First-principles data

1. Sc2Ti2CBi2 (I4/mmm), (001) surface, 7.4 Å film: r2SCAN meta-GGA mean distance to the nearest neighbour 2.405 Å, distance between the film's outermost nuclei 4.563 Å, shortest distance between two atoms 2.136 Å
2. In4Al3GaS6Se2, 2D form: TPSS (remark: doubtful: it includes the strain energy of another functional's geometry) formation energy -0.7 eV per atom
3. HfRu2Ge (Fm-3m), (110) surface, 4.4 Å film: HSE06 hybrid DFT work function 4.1 eV
4. Al6As5Sb (P3m1), Ti substituting for Al (site 6 of 6), 1 in 24: DFT-LDA net spin moment of the cell 1 μB, largest spin moment on one atom 0.996 μB